Simulation summary

[r²SCAN] YCuSi (space group P4/nmm, #129): E_f = -0.69 eV atom⁻¹